CsHgTlCl6 (P312) by PBEsol (remark: without LO-TO splitting) => top zone-centre optical mode 241 cm⁻¹
Nb7Pt (I4/mmm) by MACE-MPA-0 (machine-learned potential) (remark: without LO-TO splitting) => top zone-centre optical mode 217 cm⁻¹